Computed values

- bare, unpassivated (110) NiAl, surface Ni atom (bonded to 6 Al and 4 Ni, and to 2 C of the adsorbate; 0.1 Å above the adsorbate-free surface's top heavy atom; one of 2 alike) beside intact adsorbed C2H2, surface coverage 1.08 nm⁻²: r2SCAN+rVV10 d<sub>min</sub>(Ni–Al) 2.46 Å, maximum Ni–Al bond length 2.61 Å, shortest Ni–Ni bond 2.84 Å, upper end of the Ni–Ni bond-length range 2.99 Å, shortest Ni–C bond length to the adsorbate 2.08 Å, longest Ni–C bond length to the adsorbate 2.09 Å